Computed values

Sr-site-substituted SrTiO<sub>3</sub> in the perovskite structure (1 Ba per 4 f.u.), (001) film at -2% biaxial strain, space group Cmm2, pseudocubic axes a ≤ b, single domain at 0 K and fixed strain by DFT-PBEsol (remark: the same calculation in r2SCAN+rVV10 missed its lab check; for one orientation of the dopants; the cell is polar, so this may be a frozen ferroelectric's response; omits the quantum motion that keeps real SrTiO3 non-polar) => lowest principal static permittivity 49.2, middle principal static permittivity 113, highest principal static permittivity 146
the aqueous cleavage of the Si-O bond of Si(OSiH3)3-OH (a cluster model of SiO2) by HF2⁻ with NH4⁺, 3 further explicit waters, etchant at 1 mol/L, its parts already together, associative path by r²SCAN-D4/SMD//B3LYP-D4 (remark: this method missed its lab check) => Gibbs energy of the reactant complex relative to the separated reactants (25 °C) 19.2 kJ/mol, Gibbs energy of the first transition state relative to the separated reactants (Si-F forms, 25 °C) 45.3 kJ/mol, Gibbs energy of the first intermediate relative to the separated reactants (adduct, 25 °C) 34.1 kJ/mol, Gibbs energy of the second transition state relative to the separated reactants (H transfer, 25 °C) 35.4 kJ/mol, Gibbs energy of the second intermediate relative to the separated reactants (adduct, 25 °C) 25.6 kJ/mol, Gibbs energy of the third transition state relative to the separated reactants (Si-O breaks, 25 °C) 47.7 kJ/mol
gas-phase reaction Te(tBu)2 + H2O → Te(tBu)(OH) + isobutane by ωB97M-V//PBE0-D3(BJ) (remark: not checked against measurements; the barrier from the reactants' complex may be much higher) => activation enthalpy at 298 K (one step, from separated reactants) 237.8 kJ/mol, Gibbs energy of activation at 298 K and 1 bar (one step, from separated reactants) 278 kJ/mol, Gibbs energy of activation at 500 K and 1 bar (one step, from separated reactants) 307 kJ/mol, Gibbs energy of activation at 700 K and 1 bar (one step, from separated reactants) 336 kJ/mol
Cl-terminated Si(001)-(2×1) under −3.0% in-plane strain, reaction SiH4(g) + Cl* → H* + SiH3Cl(g) (exchange with a surface group; the two bonds swap partners) at a surface Si atom, 2.22 nm² supercell by transition-state theory on RPBE//r²SCAN+rVV10 (remark: not checked against measurements) => log10 of the rate of crossing the barrier in s⁻¹ (from the gas at 1 Torr, per free site, 400 °C) -14.5, log10 of the rate of crossing the barrier in s⁻¹ (from the gas at 1 Torr, per free site, 600 °C) -10.5, log10 of the rate of crossing the barrier in s⁻¹ (from the gas at 1 Torr, per free site, 800 °C) -7.9, log10 of the rate of crossing the barrier in s⁻¹ (from the gas at 1 Torr, per free site, 1000 °C) -6.1
m-hafnium dioxide, hydrogen–hydrogen defect pair (H<sub>i</sub>–H<sub>i</sub>), total spin moment of 1 μB in the -1 charge state and 0 μB in the -2 charge state, with a metastable structure in the -2 charge state by HSE06 + one-dimensional multiphonon theory (remark: one charge is never the lowest (negative U); the pair isn't bound at some charges; one vibration describes it poorly; such values missed their lab check badly, and real capture can be far faster) => direct multiphonon capture cross-section at 300 K (electron capture at charge -1) 3.1e-16 cm², direct multiphonon capture cross-section at 150 K (electron capture at charge -1) 7.3e-17 cm², direct multiphonon capture cross-section at 450 K (electron capture at charge -1) 6.5e-16 cm², direct multiphonon capture coefficient at 300 K (electron capture at charge -1) 2.9e-09 cm³/s, activation energy of the capture cross-section near 300 K (electron capture at charge -1) 0.05 eV
the gas-phase dissociation NbF2Cl2⁺ → NbFCl2⁺ + F by ωB97M-V//ωB97X-D3(BJ) (remark: not checked against measurements) => dissociation energy at 0 K 5.66 eV
TiSi<sub>2</sub> (titanium disilicide) (space group No. 70), silicon-on-titanium antisite defect (SiTi), axes labelled so that c > b > a by RPBE + dilute-defect thermodynamics with r²SCAN vibrations (remark: not checked against measurements) => log10 of the equilibrium concentration per lattice site at 400 °C (stoichiometric crystal) -17.8, log10 of the equilibrium concentration per lattice site at 400 °C (0.2 at.% excess Si) -2.7, log10 of the equilibrium concentration per lattice site at 400 °C (0.2 at.% excess Ti) -31.0
B2 ZnAg, J ∥ [100] on (001), single crystal, Fuchs-Sondheimer-type diffuse surfaces with p = 0 by r²SCAN + a Boltzmann size-effect model (remark: not checked against measurements; its bulk resistivity comes from a calculation that missed its lab check) => square-wire resistivity at 295 K (5 nm wide) 19.3 μΩ cm, square-wire resistivity at 295 K (10 nm wide) 12.4 μΩ cm, square-wire resistivity at 295 K (20 nm wide) 8.92 μΩ cm
elementary step CH<sub>3</sub>C(C)C(CH<sub>2</sub>)CH<sub>2</sub>* + * → CH<sub>3</sub>C(C)C(CH)CH<sub>2</sub>* + H* on Ru(10-15) by r²SCAN+rVV10//rev-vdW-DF2 (remark: not checked against measurements) => reaction energy (each species adsorbed separately) 0.15 eV
Y-Ni-Ga compound YNiGa<sub>4</sub> (space group No. 63), after r2SCAN structural relaxation, unit cell with a < c < b by HSE06 + Boltzmann transport with a constant mean free path (remark: the same calculation in r2SCAN missed its lab check) => apparent carrier density from the size of the mean Hall coefficient at 295 K 2.45 ×10²² cm⁻³, Hall mobility at 295 K per nm of mean free path 1.57 cm²/(V s)
Mg on In's site with added H near the interface of amorphous Al2O3 on bixbyite In2O3(001), 3.8 Å into the bixbyite In2O3 from interface 1 by HISS (remark: one site in one model; not checked against measurements) => binding energy (positive if bound) relative to a free H atom (charge 0 before and after) 5.08 eV, binding energy (positive if bound) relative to a free H atom (Fermi level at mid-gap of bixbyite In2O3) 4.53 eV, binding energy (positive if bound) relative to a free H atom (Fermi level at the CBM of bixbyite In2O3) 2.75 eV
zinc blende GaN co-doped with 4.17% Zn and 4.17% Ti on the cation sites, 0 GPa, Ga<sub>44</sub>Zn<sub>2</sub>Ti<sub>2</sub>N<sub>48</sub> quasirandom supercell, single configuration by r²SCAN+rVV10 => volume per cation site 22.75 Å³
ordered Hf<sub>0.5</sub>Zr<sub>0.5</sub>O<sub>2</sub> (space group No. 7), titanium substitutional on hafnium (TiHf), polar orthorhombic phase, Hf and Zr in alternate (001) planes, charge +2, spin 1, about C1 symmetry, nucleus: Ti with 7 O at 1.90 to 2.21 Å, part of the defect, 2.21 Å from the atom with the most spin by r²SCAN on HSE06 geometries (remark: transition-metal guests' couplings missed their lab check; a lower, rearranged state exists; much of the isotropic part may be the PAW potential's error; the orbital term is left out, and may be large; in a test radical the isotropic part was over 25% off the all-electron value) => isotropic ⁴⁷Ti hyperfine coupling a 4.96 MHz
a-In–Ga–Zn–O with cation ratio In:Ga:Zn = 2:1:1, In atom (bonded to 5 O at 2.08 to 2.19 Å) (the lower in coupling of 2 such), quenched structure 1, no defects by r²SCAN with semicore states (remark: such values missed their lab check, which had only other elements; a learned potential made the glass) => quadrupole coupling C_Q of ¹¹⁵In -232 MHz
bare TiN(100) slab, reaction MoOF4 → MoF4* + O*, surface cell area 1.16 nm² by RPBE//r²SCAN+rVV10 (remark: r2SCAN+rVV10 missed its lab check on barriers) => activation barrier (from the adsorbed state) 2.05 eV, transition-state energy (relative to the separated reactants) -0.76 eV
supported Sn cluster of 5 atoms on α-SiO<sub>2</sub>(101) (cristobalite) with 4.9 single SiOH/nm², unreacted with the surface by rev-vdW-DF2 (remark: the same calculation in r2SCAN+rVV10 missed its lab check; the flat form isn't level) => energy of the heaped or upright form less the flat-lying form -0.42 eV
second transition state in the aqueous cleavage of the Si-Si bond of SiH2(OH)-Si(OH)3 (a cluster model of silicon) by HF2⁻, 3 further explicit waters, etchant at 1 mol/L, associative path; at this point: Si-F forms by ωB97M-V/SMD//B3LYP-D4 => Si-Si Wiberg bond order (bond to the leaving group) 0.84, intrinsic atomic orbital charge on the central Si 0.87 e, intrinsic atomic orbital charge on the leaving Si 1.45 e, Si-F Wiberg bond order (forming bond) 0.16
amorphous InGaZnO<sub>4</sub> (a-InGaZnO<sub>4</sub>), O atom (of a hydroxyl; neighbours Ga at 1.89 Å (which has 4 O), Zn at 2.14 Å (4 O), Zn at 2.43 Å (4 O); H at 0.980 Å; 0.98 Å from the defect) at interstitial H (charge -1; as a hydroxyl; nearest metals Ga at 2.3 Å, Ga at 2.4 Å, Ga at 2.7 Å, Zn at 2.7 Å and Zn at 2.7 Å) by r²SCAN ΔSCF (remark: a learned potential made the glass; the structure isn't a minimum in HSE06; it may ionize in a larger cell; metals trap two of the electrons, and in HSE06 such forms are almost never as stable as charge +1; includes a lasting rearrangement of the glass; without the cell's charged background, about 0.2 eV higher per unit of positive charge) => core-level O 1s binding-energy shift (relative to its element's mean in the defect-free film) 1.50 eV
AlN(10-10), with one NH2 on each top Al and one H on each top N, band of the scissor of NH2 bonded to Al (4 modes per cell) at the reacting site after the step N-H* + HfCl4 → N-HfCl3* + HCl, 0.9 nm² cell by rev-vdW-DF2 (remark: not checked against measurements; the product may have lower forms) => infrared intensity (per cell, field normal to the surface) 32 km/mol
bare (0001) surface of α-Al<sub>2</sub>O<sub>3</sub>, ordered monolayer of the carboxylic acid C3H6O2 (R-COOH → RCOO* + H*, R = ethyl, H* on a surface anion), surface density 5.11 molecules per nm², 1 in each cell by rev-vdW-DF2 => mean number of bonds to the surface 1 per molecule, bond length from the molecule's O to the surface's Al 1.79 Å
Si-Si bond breaking by HO<sub>2</sub>⁻ in water via the O-O-preserving pathway for silicon modeled as a SiH<sub>2</sub>(SiH<sub>3</sub>)-SiH<sub>3</sub> cluster, 3 extra explicit H2O, [etchant] = 1 M, associative pathway by PBE0-D3(BJ)/SMD//B3LYP-D4 (remark: this method missed its lab check; the change with temperature is unreliable; rough, as its top isn't a saddle) => log10 of the Eyring rate per bond in s⁻¹ (80 °C, 1 mol/L of etchant) 0.6
layered hexagonal (held flat) AlN with Mg on 25% of the cation sites and Ta on 12.5% of the cation sites, clamped to the wurtzite phase's (0001) plane at +1% biaxial strain, one quasi-random Al30Mg12Ta6N48 cell by DFT (LDA) (remark: not checked against measurements) => energy relative to the wurtzite film 125.8 meV per formula unit
CH<sub>3</sub>C(CH<sub>2</sub>)CH<sub>3</sub> adsorbed on the W (110) facet by detailed balance with unit sticking on RPBE//rev-vdW-DF2 (remark: the same calculation in rev-vdW-DF2 missed its lab check on binding energies) => log10 of the desorption rate constant in s⁻¹ (200 °C) 12.2, log10 of the desorption rate constant in s⁻¹ (300 °C) 13.2, log10 of the desorption rate constant in s⁻¹ (400 °C) 13.9
the aqueous conversion of [VO(C2H5NO2)(OH)2(H2O)2]⁺ (distorted octahedral, singlet, ligand bound by 1 carboxyl O, protonated at amine N) to [VO2(C2H5NO2)(H2O)2]⁺ (trigonal bipyramidal, singlet, ligand bound by 1 carboxyl O, protonated at amine N), balanced by liquid water; ligand, in any protonation state: glycinate by PBE0-D3(BJ)/SMD//B3LYP-D4 with no outer waters (remark: not checked against measurements) => standard Gibbs energy change at 25 °C -12.6 kJ/mol